{"compound": "single Cu adatom on α-cristobalite SiO2(101) with 4.9 Cl per nm²", "system": "adsorption only, no surface reaction", "method": "DFT (PBEsol)", "remark": "the same calculation in r2SCAN+rVV10 missed its lab check", "binding energy against the free atom (positive if bound) [eV]": 0.16}
{"compound": "gaseous InMe3(SMe2)", "system": "name: (dimethyl sulfide)trimethylindium", "method": "ωB97M-V//ωB97X-D3(BJ)", "change in the cation's energy on relaxing from the neutral's geometry [eV]": -1.07}
{"compound": "native copper oxide modeled as Cu₂O(100) with 5.6 bridging OH nm⁻²", "system": "reaction O-H* + Hf(OiPr)4 → O-Hf(OiPr)3* + iPrOH (Hf(OiPr)4 = tetraisopropoxohafnium), at a gas pressure of 10 Pa, in a 1.43 nm² simulation cell", "method": "transition-state theory on HSE06-D3(BJ)//r²SCAN+rVV10", "remark": "not checked against measurements", "Arrhenius activation energy of desorption of the gaseous product (250 °C) [eV]": 0.56, "log10 of the rate constant of desorption of the gaseous product in s⁻¹ (250 °C)": 12.6}
{"compound": "the reaction N2H4* → 2 NH2* on Mo(321)", "method": "RPBE//rev-vdW-DF2", "remark": "not checked against measurements", "reaction energy (each species adsorbed separately) [eV]": -3.50}
{"compound": "bare W(110) surface", "system": "reaction [C2H3O2]* + Mo(NtBu)2(NMe2)2 → NMe2* + [C2H3O2]Mo(NtBu)2(NMe2)* (Mo(NtBu)2(NMe2)2 = bis(tert-butylimido)bis(dimethylamido)molybdenum) at a full inhibitor layer of acetic acid (bound by AcOH → C2H3O2* + ½ H2; 7.4 per nm²), less one molecule per cell,, 1.48 nm² supercell", "method": "r²SCAN+rVV10", "remark": "not checked against measurements; from a constrained structure, not a true saddle", "transition-state energy (relative to the separated reactants) [eV]": 4.41, "activation barrier (from the adsorbed state) [eV]": 5.02}
{"compound": "otherwise H-passivated GaN(0001) slab with the 2×2 N-adatom structure", "system": "reaction C2H5* + H* → C2H6(g) (recombinative desorption) at an adatom and the nearest rest atom (N-C2H5 and Ga-H), 1.05 nm² surface cell", "method": "transition-state theory on RPBE//r²SCAN+rVV10", "remark": "r2SCAN+rVV10 missed its lab check on barriers; the reference surface relaxed to a lower form", "log10 of the rate constant of crossing the barrier in s⁻¹ (700 °C)": -2.0, "log10 of the rate constant of crossing the barrier in s⁻¹ (900 °C)": 1.1, "log10 of the rate constant of crossing the barrier in s⁻¹ (1100 °C)": 3.3}
{"compound": "loss of one O atom from adsorbed MoO₂Br₂ to the surface, forming MoOBr₂* and O*, on Si-terminated MoSi₂(112) in the tetragonal phase", "method": "rev-vdW-DF2", "remark": "this method missed its lab check", "activation barrier from the adsorbed reactant [eV]": 0.28, "energy of the transition state relative to the gas-phase reactant [eV]": -2.76}
{"compound": "bare Ru(0001) surface", "system": "reaction Hf(OtBu)4 → Hf(OtBu)3* + OtBu* (Hf(OtBu)4 = tetrakis(tert-butoxo)hafnium) at a full inhibitor layer of ethanol (bound by EtOH → C2H5O* + ½ H2; 5.7 per nm²), at a gas pressure of 10 Pa, in a 1.57 nm² simulation cell", "method": "transition-state theory on rev-vdW-DF2//r²SCAN+rVV10", "remark": "not checked against measurements; from a constrained structure, not a true saddle; the final products' energy is unknown; the inhibitors move aside, over an unknown barrier; with estimated vibrations", "log10 of the net rate per site in s⁻¹, ignoring competing reactions (150 °C)": -43.9, "log10 of the net rate per site in s⁻¹, ignoring competing reactions (250 °C)": -36.5, "log10 of the net rate per site in s⁻¹, ignoring competing reactions (350 °C)": -31.5}
{"compound": "amorphous In-Ga oxide (In:Ga = 1:1)", "system": "O atom (bonded to 1 In and 2 Ga; 2.71 Å from the defect) at an O vacancy holding one H (charge +1; as H on metal; the missing O was bonded to 1 In and 2 Ga; nearest metals Ga at 1.7 Å, In at 2.2 Å, Ga at 2.8 Å, In at 3.4 Å and Ga at 3.6 Å)", "method": "LAK on r²SCAN geometries", "remark": "such values missed their lab check; a learned potential made the glass; includes a lasting rearrangement of the glass", "quadrupole coupling C_Q of ¹⁷O [MHz]": 4.18}
{"compound": "silicon (100) surface in the 2×1 reconstruction with one fluorine atom at each end of every dimer", "system": "etch step (*Si)SiF3 + HCl(g) → *SiH + SiClF3(g) (HCl breaking the last Si-Si back bond; once the site has reacted with 2 F2), 1.18 nm² surface cell", "method": "rev-vdW-DF2//r²SCAN+rVV10", "remark": "not checked against measurements; may include the relief of strain in an etched pit", "reaction energy (from the separated reactants to the separated products) [eV]": -0.90, "reaction energy (from the separated reactants to the adsorbed products, before desorption) [eV]": -1.27, "desorption energy of the gaseous product [eV]": 0.37}
{"compound": "amorphous HfO2 with 6.7 OH per nm²", "system": "reaction [C6H6N]* + HfI4 → I* + [C6H6N]HfI3 at a full inhibitor layer of aniline (bound by aniline + OH* → C6H6N* + H2O; 4.2 per nm²), less one molecule per cell,, 1.19 nm² cell", "method": "r²SCAN+rVV10", "remark": "not checked against measurements; from a constrained structure, not a true saddle; one patch of a glass that a learned potential made; the constraint may raise the top", "transition-state energy (relative to the separated reactants) [eV]": 0.17, "activation barrier (from the adsorbed state) [eV]": 0.86}
{"compound": "WC", "space_group": "P-6m2", "system": "vacancy-mediated migration of cobalt, replacing tungsten, with a tungsten-site vacancy as its partner", "method": "optB86b-vdW on r²SCAN geometries", "magnetic moment of Co (at the transition state) [μB]": 0.0}